{"compound": "CsSrBr2Cl", "space_group": "Cmcm, No. 63", "method": "r²SCAN+rVV10", "formation energy from the elements [eV per atom]": -2.4}
{"compound": "Cs2Pd", "space_group": "P63/mmc", "method": "r²SCAN+rVV10", "formation energy from the elements [eV per atom]": 0.1}
{"compound": "Tl2IBr", "space_group": "P4/mmm, No. 123", "method": "r²SCAN+rVV10", "formation energy from the elements [eV per atom]": -0.8}
{"compound": "MnPd3", "space_group": "P6_3/mmc, No. 194", "method": "r2SCAN", "crystal density [g/cm3]": 10.41, "cohesive energy of the solid [eV per atom]": 4.22, "density of states at the Fermi level [per eV per atom]": 0.802}
{"compound": "brownmillerite Ca2Al2O5", "method": "PBE", "volume per atom [A^3/atom]": 12}
{"compound": "CrVO4", "space_group": "P43", "method": "r²SCAN+U", "net spin moment [μB per atom]": 0.5}
{"compound": "tetragonal BaC2", "method": "r2SCAN", "volume per atom [A^3/atom]": 23}
{"compound": "CoNi5Pt", "space_group": "Cm", "method": "r2SCAN", "formation energy from the elements [eV per atom]": 0.0}